First-principles data

compound & symmetry & theory & result \\
\hline
Ce$_{2}$CsSe$_{6}$ & No. 71 & r2SCAN+rVV10 & centroid of the occupied Se 4p PDOS (E$_{F}$ = 0) -2.75 eV \\
MnW$_{2}$Ti$_{2}$ & No. 139 & r2SCAN meta-GGA & N(E$_{F}$) with SOC 0.99 per eV per atom; cohesive energy E$_{c}$ including the spin-orbit interaction 5.59 eV/atom \\